First-principles data

At the GGA-PBE level, Sr₂OsGeO₆ (Fm-3m) shows a computed band gap Eg of 0.0 eV. Experiment gives unstrained SnO2 (rutile, P42/mnm) a highest zone-centre phonon of 776 cm⁻¹ (single crystal, B2g, Raman). At the r²SCAN level, anatase-type SnO₂ (under biaxial strain of -1.2% in the (001) plane) (remark: without LO-TO splitting) shows a highest optical phonon frequency at Γ of 779 cm⁻¹.